Simulation summary

Q: What does DD-r²SCAN give for an interstitial oxygen atom in wurtzite GaN (global-minimum configuration found for each charge state) (remark: not checked against measurements)?
A: The minimum principal component of the elastic dipole tensor for q = 0 (positive = expansive) is 7.5 eV, the intermediate eigenvalue of the elastic dipole tensor in charge state 0 (positive for lattice expansion) is 13.1 eV and the elastic dipole tensor, max. principal value (q = 0, > 0 for expansion) is 19.5 eV.

Task: estimate the r2SCAN result for a boron substitutional on germanium neighboring a silicon-site vacancy in zincblende SiGe (chemically ordered alloy, most stable configuration at every charge state) (remark: the spin is unsure; not checked against measurements).
Answer: lowest eigenvalue of the elastic dipole tensor in charge state -1, with the Fermi level at the VBM (positive for lattice expansion) -14.5 eV, middle of the three eigenvalues of the elastic dipole P, charge state q = -1, Fermi level pinned at the VBM, P > 0 for expansion -14.5 eV and largest eigenvalue of the defect force-dipole tensor at charge -1, with the Fermi level at the valence band edge (positive when the defect expands the lattice) -7.6 eV

Q: What does DD-r²SCAN give for a fluorine substitutional on oxygen in hexagonal La2O3 (P-3m1) (global-minimum configuration found for each charge state) (remark: not checked against measurements)?
A: The lowest eigenvalue of the elastic dipole tensor in charge state +1, with the Fermi level at the VBM (positive for lattice expansion) is 1.3 eV, the middle of the three eigenvalues of the elastic dipole P, charge state q = +1, Fermi level pinned at the VBM, P > 0 for expansion is 2.4 eV and the largest eigenvalue of the defect force-dipole tensor at charge +1, with the Fermi level at the valence band edge (positive when the defect expands the lattice) is 2.4 eV.

Task: estimate the DD-r²SCAN result for a tungsten substitutional on tin in rutile SnO2 (P4_2/mnm) (global-minimum configuration found for each charge state) (remark: not checked against measurements).
Answer: lowest eigenvalue of the elastic dipole tensor in charge state +2, with the Fermi level at the VBM (positive for lattice expansion) -10.9 eV, middle of the three eigenvalues of the elastic dipole P, charge state q = +2, Fermi level pinned at the VBM, P > 0 for expansion -6.1 eV and largest eigenvalue of the defect force-dipole tensor at charge +2, with the Fermi level at the valence band edge (positive when the defect expands the lattice) 0.3 eV